LDA predicts that a 4-layer stack of WS2 in AbA BcB AbA BaB stacking (sites lettered from the bottom, anions in capitals) (remark: not checked against measurements) has an in-plane lattice constant held at the single-layer value of 3.131 angstrom, a potential step (top vacuum minus bottom vacuum) of -0.8 mV and a P_2D (out of plane, positive upward) of -0.007 pC/m.